With PBEsol, we obtain for W7Mo (P-4m2) (-1.6% uniaxial strain along [001]) a calculated VBM–CBM gap of 0.00 eV.